First-principles data

With HSE06, we obtain for a W dopant on a B site in h-boron nitride [P6$_{3}$/mmc] (with the pure elements as reservoirs) (remark: a hybrid suits this metal reservoir poorly; not checked against measurements) a ΔH$_{f}$ (E$_{F}$ = E$_{VBM}$ + E$_{g}$/2) of 7.81 eV, a stable charge state q at midgap E$_{F}$ of 1 e, a charge-state +2 formation energy (E$_{F}$ at the VB maximum) of 4.08 eV, a charge-state +1 formation energy (E$_{F}$ at the VB maximum) of 5.05 eV, a charge-state 0 formation energy (E$_{F}$ at the VB maximum) of 8.12 eV and a charge-state -1 formation energy (E$_{F}$ at the VB maximum) of 11.91 eV.
With r²SCAN, we obtain for Fe_Ga at the (10$\bar{1}$0) IDB* inversion domain boundary in gallium nitride [P6$_{3}$mc] (charge 0) (remark: not checked against measurements) a ΔE$_{seg}$ (site adjacent to the fault plane, nearest position, negative = segregation favored) of -0.072 eV.
Calculations on rutile TiO2 with 2 Al for Ti and 1 O vacancy in 16 formula units (lowest arrangement found, (110) film strained 50% of the way to the lattice of IrO2, space group Cm, the ideal rutile cell's axes a ≤ b) with LDA (remark: the same calculation in r2SCAN+rVV10 missed its lab check; the rutile cell can't hold a distortion that may lower it; for one orientation of the dopants; the cell is polar, so this may be a frozen ferroelectric's response; r2SCAN+rVV10 missed a lab check of how strain shifts anatase's soft mode; undoped rutile TiO2 comes out much too soft) yield a soft TO mode frequency for E ∥ a of 99 cm⁻¹, a soft-mode frequency along the b axis of 99 cm⁻¹, a wavenumber of the soft transverse optical phonon polarised along c of 123 cm⁻¹, a fraction of the a-axis ionic permittivity due to the soft mode of 0.14, a soft-mode fraction of the ionic dielectric tensor component ε$_{ion}$,bb of 0.14 and a soft-mode fraction of the ionic dielectric constant along c of 0.11.
Calculations on an isolated neutral C–Os atom pair (lowest electronic state found, spin-unrestricted) with scalar-relativistic r2SCAN yield a net number of unpaired electrons at 0.2 Å of 0.00, a net number of unpaired electrons at 0.25 Å of 0.00, a net number of unpaired electrons at 0.3 Å of 0.00, a net number of unpaired electrons at 0.35 Å of 0.00, a net number of unpaired electrons at 0.4 Å of 0.00 and a net number of unpaired electrons at 0.45 Å of 0.00.
With r²SCAN, we obtain for substitutional Ti on Al sites at the Σ5 (310)[001] STGB in L1₂ Al$_{3}$Sc (1.89 solute atoms per nm²) a d$_{min}$(Ti-Al) of 2.64 angstrom, a d$_{min}$(Ti-Sc) of 3.09 angstrom and a change in grain boundary normal expansion with respect to the clean boundary of 0.03 angstrom.
Calculations on a Zn atom (neighbours O at 1.88, 1.90 and 1.91 Å; nearest metal Zn at 2.79 Å; 2.65 Å from the defect) at an O vacancy (charge +2; the missing O was bonded to 1 In, 1 Ga and 1 Zn; nearest metals In at 2.2 Å, Zn at 2.7 Å, Ga at 2.8 Å, Zn at 3.0 Å and Zn at 3.2 Å) in InGaZnO$_{4}$ in a low-density amorphous state at 5.24 g/cm³ with r²SCAN (remark: such values missed their lab check; a learned potential made the glass) yield a C_Q(⁶⁷Zn) of 48.8 MHz and an asymmetry parameter of the nuclear quadrupole interaction of 0.20.
With harmonic transition-state theory on rev-vdW-DF2, we obtain for the reaction Ru(EtCp)2* → Ru(EtCp)* + (EtCp)* on Ru(0001) precovered with 1.3 (EtCp) per nm² (1.59 nm² cell) (remark: this method missed its lab check on clean surfaces' barriers; DFT didn't follow the whole path; may be too fast, as any rise to the separated fragments isn't counted) a decadic logarithm of the forward rate coefficient in s⁻¹ at 200 °C of -2.0, a decadic logarithm of the forward rate coefficient in s⁻¹ at 300 °C of 0.6, a decadic logarithm of the forward rate coefficient in s⁻¹ at 400 °C of 2.4 and a log10(s$_{r}$) at 300 °C, with s$_{r}$ the reactive sticking coefficient without blocking by the layer of -6.9.
With transition-state theory on optB88-vdW//r2SCAN+rVV10, we obtain for the reaction Mo(cht)(CO)3 → C10H7MoO3* + H* (by C-H scission; Mo(cht)(CO)3 = tricarbonyl(cycloheptatriene)molybdenum) at a full inhibitor layer of acetylacetone (enol) (bound by Hacac → C5H7O2* + ½ H2; 2.7 per nm²), less one molecule per cell, on bare W(110) (1.48 nm² cell, gas at 10 Pa) (remark: not checked against measurements; assumes that the H is carried off; with estimated vibrations) a lg(r$_{net}$ / s⁻¹) per site, competing pathways excluded, T = 150 °C of 4.2, a lg(r$_{net}$ / s⁻¹) per site, competing pathways excluded, T = 250 °C of 4.1 and a lg(r$_{net}$ / s⁻¹) per site, competing pathways excluded, T = 350 °C of 4.1.
With ωB97M-V//ωB97X-D3(BJ), we obtain for the gas-phase dissociation SbF2Br⁻ → SbF2 + Br⁻ (remark: not checked against measurements) a dissociation energy (T = 0 K) of 1.27 eV.
Calculations on HF + SiF$_{3}$(OSi(OSiH$_{3}$)$_{3}$) → SiF$_{4}$ + Si(OH)(OSiH$_{3}$)$_{3}$ (in water) (undissociated molecules at 1 mol/L in pure water, no explicit solvent) with PBE0-D3(BJ)/SMD//B3LYP-D4 (remark: checked against only a few measurements; the continuum hydrates HF too weakly) yield a reaction free energy at 25 °C of -14.3 kJ mol⁻¹.
With LAK on r2SCAN geometries, we obtain for an In atom (bonded to 6 O; 2.69 Å from the defect) at an O vacancy holding one H (charge +1; as H on metal; the missing O was bonded to 4 In; nearest metals In at 2.2 Å, In at 2.3 Å, In at 2.5 Å, In at 2.7 Å and Zn at 2.9 Å) in amorphous indium-zinc oxide (5:1 In:Zn) (remark: such values missed their lab check, which had only other elements; a learned potential made the glass; the sign means little, as η is near 1) a ¹¹⁵In quadrupolar coupling constant C_Q of 119 MHz.
With transition-state theory on HSE06-D3(BJ)//r2SCAN+rVV10, we obtain for the reaction [C4H9S]* + Hf(NMe2)4 → NMe2* + [C4H9S]Hf(NMe2)3 (Hf(NMe2)4 = tetrakis(dimethylamido)hafnium) at a full inhibitor layer of butanethiol (bound by BuSH + OH* → C4H9S* + H2O; 2.7 per nm²) on amorphous TiO2 with 4.1 OH per nm² (1.46 nm² cell, gas at 10 Pa) (remark: not checked against measurements; no saddle was found; one patch of a glass that a learned potential made; the products lie above the transition state; with estimated vibrations) a log10 of the reactive uptake coefficient at 250 °C of -3.1.
With r²SCAN, we obtain for a free-standing [100] nanowire (d = 0.84 nm) of rhodium silicide [P2$_{1}$3] (20 atoms per repeat, as Rh10Si10) (remark: this method missed its lab check on elements' work functions) a work function of 4.68 eV.
With CCSD(T)//ωB97X-D3(BJ), we obtain for the gas-phase dissociative electron attachment e⁻ + MgH(NMe2) → Mg(NMe2)⁻ + H (remark: not checked against measurements) a minimum energy thermochemically required for the reaction at 0 K of 1.76 eV.
With r2SCAN+rVV10, we obtain for an inhibitor layer of acetic acid (bound by AcOH → C2H3O2* + ½ H2) on clean copper (111) surface (1.48 nm² cell, 0.7 molecules per nm²) a mean surface-adsorbate O-Cu bond length of 1.96 angstrom, an average total Bader charge of the largest chemisorbed fragment of a molecule of -0.65 e and a Δμ$_{z}$ of the cell relative to the uninhibited surface, with z along the outward normal and positive meaning positive end outward of 0.26 e Å.
With r²SCAN, we obtain for cleavage along a (100) plane doped with Ge at Si sites in silicon [Fd$\bar{3}$m] (1.69 Ge per nm² or 1 per 4 primitive cells of the plane, neutral cell, cut between atomic planes 1.36 Å apart) a traction at a rigid opening displacement of 0.25 Å of 20.8 GPa, a traction at a rigid opening displacement of 0.45 Å of 31.1 GPa, a traction at a rigid opening displacement of 0.58 Å of 32.7 GPa, a traction at a rigid opening displacement of 0.65 Å of 32.5 GPa, a traction at a rigid opening displacement of 0.9 Å of 26.9 GPa and a traction at a rigid opening displacement of 1.4 Å of 17.5 GPa.